Calculated properties

DFT-PBEsol run on ZnPt₂TiLa in I-4m2 finished: bulk modulus = 129 GPa
DFT-PBEsol run on AlTiY in P4/nmm (remark: without LO-TO splitting) finished: highest zone-center phonon = 287 cm⁻¹
DFT-PBEsol run on Zn₃AuIr₂ in Cmmm finished: elastic Debye temperature = 308.9 K
DFT-PBEsol run on Ge₂CN₄ in Aea2 finished: static dielectric constant = 8.6
DFT (r2SCAN) run on Sn₂CdSrO₆ in R3 finished: bulk modulus = 134 GPa
DFT-PBEsol run on TiHf₃CN₃ in Pm-3m finished: formation energy = -1.73 eV per atom
GLLB-SC run on Mg₂Cd₂SeS₃ in C2 finished: hole mass (harmonic mean over directions) = 0.601 m_e
HSE06+D3(BJ) run on CoAsO₄ in C2/m, +2.4% biaxial strain in the (100) plane finished: calculated smallest direct gap = 4.285 eV, energy relative to the unstrained cell = 19.93 meV/atom, mean in-plane stress, positive in tension = 12.70 GPa
DFT-PBEsol run on PbGeTe₄ in I422, +1% biaxial strain in the (001) plane finished: density of states within about 0.2 eV of the Fermi level = 0.209 states/eV per atom
EAM (force field) run on Ni₄PdMo in F-43m finished: volume = 12.7 Å³ per atom
PET-OMAD-S (machine-learned potential) run on AlPtCa in P-62m finished: bulk modulus = 91 GPa
DFT (LDA) run on CaCo2Si2 in I4/mmm, +2% uniaxial strain along [110] finished: density of states within about 0.2 eV of the Fermi level = 0.510 states/eV per atom